Calculated properties

Within HSE, CdRbBO3 [P213] is found to have a calculated E_g^dir of 3.55 eV.